Calculations on cubic ordered Rb₀.₂₅Li₀.₇₅I (Pm3̄m) with PBEsol (remark: doubtful: the cell and its end members may not have kept one structure) yield an energy of mixing from RbI and LiI in the Fm-3m structure of 157.9 meV/atom.